Calculated properties

formula, case, theory, remark, result
polar orthorhombic (Pca21) HfO2 with Ce on 6.25% of the cation sites, "(001) film at -3% biaxial strain, one quasi-random Hf30Ce2O64 cell", r2SCAN+rVV10, -, density 10.698 g/cm^3; effective polar optical phonon frequency 328 cm-1
gas-phase reaction SbMe3 + HF → SbMe2F + CH4, -, PBE0-D3(BJ), not checked against measurements, 298 K reaction enthalpy -76.8 kJ/mol; ΔS of reaction at T = 298 K and p = 1 bar 7 J/(mol K)